DFT results

## LaYO₂Se [I4mm]
r²SCAN results
highest phonon frequency at q = 0 for the cell used in the calculation: 595.0 cm-1

## ordered Cu₄Sn₀.₅Si₀.₅ [P4/m]
HSE results
highest phonon frequency at q = 0 for the cell used in the calculation: 276.2 cm-1
excess enthalpy over a mechanical mixture of I4/m Cu₄Si and I4/m Cu₄Sn: 3.827 meV per atom

## ordered Zn₀.₂₅Cd₀.₇₅S [P4̄3m]
r2SCAN+D4 results
highest phonon frequency at q = 0 for the cell used in the calculation: 304.2 cm-1
excess enthalpy over a mechanical mixture of F4̄3m ZnS and F4̄3m CdS: 10.96 meV per atom

## MgCdPbZnSe₄ [I4̄]
WC results
highest phonon frequency at q = 0 for the cell used in the calculation: 276.0 cm-1
excess enthalpy over a mechanical mixture of I4̄2m Mg₂PbZnSe₄ and I4̄2m Cd₂PbZnSe₄: 0.849 meV per atom

## Al₂MoNi [Cmmm]
MACE-MPA-0 (machine-learned potential) results
highest phonon frequency at q = 0 for the cell used in the calculation: 300.4 cm-1

## K₄Pd₂SO₅ [Cm]
HSE results
highest phonon frequency at q = 0 for the cell used in the calculation: 537.4 cm-1

## In4PN3 [P-43m]
GGA-PBEsol results
highest phonon frequency at q = 0 for the cell used in the calculation: 488.1 cm-1
excess enthalpy over a mechanical mixture of F4̄3m InP and F4̄3m InN: 122.9 meV per atom

## CdGaSbS [R3m]
r²SCAN results
highest phonon frequency at q = 0 for the cell used in the calculation: 303.8 cm-1

## Si6SnC2Ge3 [Fmm2]
DFT-LDA results
highest phonon frequency at q = 0 for the cell used in the calculation: 706.4 cm-1

## SrMgTi₂O₆ [Fm3̄m]
r²SCAN results
highest phonon frequency at q = 0 for the cell used in the calculation: 892.8 cm-1

## ordered HgBr₀.₂₅Cl₁.₂₅I₀.₅ [Fmm2]
rVV10 results
highest phonon frequency at q = 0 for the cell used in the calculation: 236.4 cm-1

## SrZnPtO₄ [P2/m]
r²SCAN results
highest phonon frequency at q = 0 for the cell used in the calculation: 555.8 cm-1
excess enthalpy over a mechanical mixture of Cmmm Zn₂PtO₄ and Cmmm Sr₂PtO₄: -32.51 meV per atom

## cubic CdO₂ [Pa3̄]
GGA-PBEsol results
highest phonon frequency at q = 0 for the cell used in the calculation: 862.1 cm-1

## KCaI3 [Cmcm]
PET-OMat-S+D3(BJ) (machine-learned potential) results
highest phonon frequency at q = 0 for the cell used in the calculation: 196.5 cm-1

## ordered CaGa₂Se₃.₅S₀.₅ [Pm]
r²SCAN results
highest phonon frequency at q = 0 for the cell used in the calculation: 350.3 cm-1
excess enthalpy over a mechanical mixture of Cccm CaGa₂S₄ and Cccm CaGa₂Se₄: 2.361 meV per atom

## Sr₂Bi₂S₅ [C2/m]
r²SCAN results
highest phonon frequency at q = 0 for the cell used in the calculation: 277.4 cm-1

## Na2Al2Se3S [P1]
r²SCAN results
highest phonon frequency at q = 0 for the cell used in the calculation: 465.3 cm-1
excess enthalpy over a mechanical mixture of C2/c NaAlSe₂ and C2/c NaAlS₂: 2.842 meV per atom

## Cs₂NaAsBr₅Cl [I4mm]
MACE-MPA-0 (machine-learned potential) results
highest phonon frequency at q = 0 for the cell used in the calculation: 192.6 cm-1
excess enthalpy over a mechanical mixture of Fm3̄m Cs₂NaAsBr₆ and Fm3̄m Cs₂NaAsCl₆: 1.474 meV per atom

## Zr₃RuPt₂ [P4/mmm]
MACE-MPA-0 (machine-learned potential) results
highest phonon frequency at q = 0 for the cell used in the calculation: 181.3 cm-1

## BaSrLaNbO6 [Cm]
MACE-MPA-0 (machine-learned potential) results
highest phonon frequency at q = 0 for the cell used in the calculation: 714.4 cm-1

## KLiBe2P2 [C2/m]
LC-ωPBE results
highest phonon frequency at q = 0 for the cell used in the calculation: 691.4 cm-1

## ordered SbSeBr₀.₇₅Cl₀.₂₅ [P3m1]
HSE06+D3 results
highest phonon frequency at q = 0 for the cell used in the calculation: 222.2 cm-1
excess enthalpy over a mechanical mixture of P3m1 SbSeCl and P3m1 SbSeBr: 0.556 meV per atom

## MnZn3Te4 [P-42m], +1.6% biaxial strain in the (110) plane
GGA-PBEsol results
highest phonon frequency at q = 0 for the cell used in the calculation: 207.3 cm-1
maximum local spin moment: 4.230 Bohr magnetons
strain-induced change in total energy: 3.762 meV per atom
average in-plane normal stress (+ tensile, − compressive): 1.324 GPa

## SrZrO₃ [P6₃/mmc]
r²SCAN results
highest phonon frequency at q = 0 for the cell used in the calculation: 879.5 cm-1

## Gd₃GaC [Pm3̄m]
MACE-MPA-0 (machine-learned potential) results
highest phonon frequency at q = 0 for the cell used in the calculation: 412.5 cm-1

## AgZn₂I₅ [P1]
r²SCAN results
highest phonon frequency at q = 0 for the cell used in the calculation: 205.7 cm-1

## CsZnSbBrCl₅ [P1]
r²SCAN results
highest phonon frequency at q = 0 for the cell used in the calculation: 261.5 cm-1

## La₂In₃AgS₈ [Imm2]
PET-OMAD-S (machine-learned potential) results
highest phonon frequency at q = 0 for the cell used in the calculation: 312.5 cm-1
excess enthalpy over a mechanical mixture of F4̄3m La₅AgS₈ and F4̄3m In₅AgS₈: 52.44 meV per atom

## ordered Rb₀.₅Cs₀.₅ZnAs [P3̄m1]
r²SCAN results
highest phonon frequency at q = 0 for the cell used in the calculation: 231.6 cm-1

## MoO₃ [P4/ncc]
r²SCAN results
highest phonon frequency at q = 0 for the cell used in the calculation: 1033 cm-1

## Pd3Cd [R-3m]
PET-MAD-S 1.6 (machine-learned potential) results
highest phonon frequency at q = 0 for the cell used in the calculation: 202.8 cm-1

## ordered PtGeTe₀.₅S₀.₅ [P2₁]
optB88-vdW results
highest phonon frequency at q = 0 for the cell used in the calculation: 275.1 cm-1
excess enthalpy over a mechanical mixture of P213 PtGeTe and P213 PtGeS: 68.20 meV per atom